r²SCAN run on tetragonal Cd2AuMg in I4/mmm, no. 139 finished: formation enthalpy = -0.23 eV atom⁻¹
r²SCAN run on orthorhombic Zn3CuSr3 in Imm2, no. 44 finished: formation enthalpy = -0.18 eV atom⁻¹
r2SCAN+rVV10 run on orthorhombic VLaSb3 in Pbcm, no. 57 finished: formation enthalpy = -0.74 eV atom⁻¹
r2SCAN+U run on tetragonal InFe29O40 in I-4, no. 82 finished: formation enthalpy = -1.65 eV atom⁻¹